DFT results

## chalcopyrite MgGeP2
r2SCAN results
theoretical least direct gap's slope with the logarithm of the volume: 2.85 eV